Compound; Space group; Method; Result
elpasolite Cs2LiLaBr6; Fm-3m; DFT-HSE06; "theoretical least direct gap 5.32 eV; theoretical band gap with spin-orbit coupling 5.19 eV"
SrLaPd; Pnma; r2SCAN+rVV10; theoretical band gap 0.0 eV